First-principles data

amorphous InGaZnO4 (cooled at 270 K/ps), O atom (of a hydroxyl; neighbours Ga at 1.89 Å (which has 4 O), Zn at 2.00 Å (4 O), In at 2.48 Å (6 O); H at 1.017 Å; 1.02 Å from the defect) at interstitial H (charge +1; as a hydroxyl; nearest metals Zn at 2.4 Å, In at 2.6 Å, Ga at 2.6 Å, In at 2.8 Å and In at 2.9 Å), 1 eV broadening, energy scale calibrated to ZnO's measured peak
functional: LAK with a full core hole on r2SCAN geometries
remark: not checked against measurements; a learned potential made the glass
peak cross-section of the O K-edge absorption (1st of 2 peaks): 1.10 Mb
peak cross-section of the O K-edge absorption (2nd of 2 peaks): 1.38 Mb